Q: What does r2SCAN give for Ga_As near the Al2O3/cation-terminated In0.5Ga0.5As(001) interface (site bound to 2 Ga and 2 In in In0.5Ga0.5As, 4.7 Å from interface 2, where its lower cation-terminated (001) face meets Al2O3) (remark: one site in one model; shallow levels aren't counted)?
A: The q(EF = E_VBM), In0.5Ga0.5As is 0.00 e and the favored charge state under n-type-limit conditions, EF = EC of In0.5Ga0.5As is -1 e.